Calculated properties

crystal	case	method	Si-N bond distance (bond to the leaving group) [Å]	magnitude of the imaginary vibrational frequency [cm⁻¹]	interatomic distance r(Si-F) for the developing bond [Å]	forming bond–leaving group bond angle [degrees]
the first transition state in the aqueous cleavage of the Si-N bond of Si(OH)3-NHSiH3 (a cluster model of silicon nitride) by HF2⁻	4 further explicit waters, etchant at 1 mol/L, associative path; at this point: Si-F forms and H transfer	B3LYP-D4/C-PCM	1.715	154	2.236	79